PBEsol run on ZrNb5CN5 (P3m1), O substituting for N (site 5 of 5), 5% O finished: DOS near E_F (about ±0.4 eV) = 0.271 states/eV per atom
PBEsol run on W₃Si₂Ge₄ (Fmm2) finished: DOS near E_F (about ±0.4 eV) = 0.212 states/eV per atom, energy relative to the composition-weighted average of WSi₂ and WGe₂ in their I4/mmm forms = 24.04 meV per atom
PBEsol run on Mo₄FeCoB₄ (P4/m) finished: DOS near E_F (about ±0.4 eV) = 0.644 states/eV per atom, spin polarization around the Fermi energy = -11.88 %, largest on-site spin moment = 1.823 μ_B
PW91 run on Ni₃RuPt₂ (C2/m) finished: DOS near E_F (about ±0.4 eV) = 1.504 states/eV per atom, spin polarization around the Fermi energy = -16.22 %, largest on-site spin moment = 0.534 μ_B